Calculated properties

## HgZnOSe (P3m1)
vdW-DF-cx results
density of states within about 0.2 eV of the Fermi level: 0.301 states/eV per atom
mean Fermi velocity: 2.720 10⁵ m/s